First-principles data

r2SCAN run on Al_Si substitutional impurity at the Er₃Si₅(0001)∥Si(111) interface, 1.3×10¹⁴ per cm² (remark: an idealized interface; this method failed its lab check) finished: energy relative to the main interface site (in place of Si, in the interior of Er3Si5) = -0.05 eV
HSE06 run on N in place of Ge at the interface of GaAs on Ge(001), 1.55×10¹⁴ per cm² finished: energy relative to the main interface site (in place of Ge, in the interior of Ge) = 0.40 eV, energy relative to the main interface site (in place of Ge, in the second atomic layer of Ge) = 0.00 eV
r2SCAN run on interfacial Fe impurity occupying the Al, Ga or In site in the In₀.₅Al₀.₅As-on-In₀.₅Ga₀.₅As(001) heterostructure, 1.44×10¹⁴ per cm² finished: energy relative to the main interface site (in place of Al, in the first atomic layer of In0.5Al0.5As) = 0.04 eV, energy relative to the main interface site (in place of In, in the interior of In0.5Al0.5As) = 0.12 eV, energy relative to the main interface site (in place of Al, in the interior of In0.5Al0.5As) = 0.07 eV
HSE06 run on Bi in place of As at the interface of In0.25Ga0.75As on GaAs(001), 1.56×10¹⁴ per cm² finished: energy relative to the main interface site (in place of As, in the interior of GaAs) = 0.01 eV, energy relative to the main interface site (in place of As, in the fourth atomic layer of GaAs) = 0.00 eV, energy relative to the main interface site (in place of As, in the second atomic layer of GaAs) = 0.00 eV, energy relative to the main interface site (in place of As, in the interior of In0.25Ga0.75As) = 0.02 eV